- (100)-oriented ordered Ge0.5Si0.5O2 surface (space group Cmmm), film thickness 15.2 Å: r2SCAN electron affinity 4.79 eV
- TiGeSi (space group C2/c), (001) surface, 10.9 Å film: PET-MAD-S 1.6 (machine-learned potential) surface energy 1.68 J/m²
- Nb4WCN4 (space group P3m1): r2SCAN lattice constant a 2.951 Å, lattice constant c 14.37 Å
- (100)-oriented VTa surface (space group Cmmm), film thickness 4.8 Å: PBE mean distance to the nearest neighbour 2.581 Å, distance between the film's outermost nuclei 2.916 Å, shortest distance between two atoms 2.541 Å
- (11-20)-oriented In3As2Sb surface (space group P3m1), film thickness 4.4 Å: PET-OMat-S (machine-learned potential) surface energy 0.32 J/m²
- (11-20)-oriented Al2NP surface (space group P3m1), film thickness 8.6 Å: rSCAN calculated band gap 1.50 eV
- (11-20)-oriented SnGe4C surface (space group P3m1), film thickness 5.8 Å: r2SCAN work function 4.37 eV
- Ga5InSe3Te2S, free-standing 2D crystal: HSE06@PBE (remark: doubtful) ionization energy 5.92 eV
- Bi3SbTe3Se3, free-standing 2D crystal: SCAN ionization energy 5.39 eV
- CaHF (space group F-43m), (110) surface, 9.7 Å film: HSE06@PBE calculated smallest direct gap 5.279 eV
- pyrite-type NiS2 (space group Pa-3), neutral S vacancy, 24-atom cell: PBEsol density of states within about 0.4 eV of the Fermi level 0.697 states/eV per atom, spin polarisation near the Fermi level -2.88 %, net spin moment of the cell 0.598 μB, largest spin moment on one atom 0.403 μB
- V2CSi (space group R-3m), (11-20) surface, 5.7 Å film: PET-OMAD-S (machine-learned potential) surface energy 2.74 J/m²
- (111)-oriented vacancy-ordered double perovskite rubidium hexabromostannate surface (space group Fm-3m), film thickness 6.1 Å: r2SCAN surface energy 0.08 J/m²
- AuAgO (space group Cmme), Ni at the Au position, 1 out of 8: PBEsol net spin moment of the cell 0.926 μB, largest spin moment on one atom 0.662 μB
- AgNaO2 (space group C2/m): PBEsol lattice constant a 6.462 Å, lattice constant b 2.976 Å, lattice constant c 6.224 Å, density 5.203 g/cm³, mean distance to the nearest neighbour 2.098 Å, β of the conventional cell 119.7 °
- Pt3Pd5Se8 (space group P1): PBEsol volume 19.5 Å³ per atom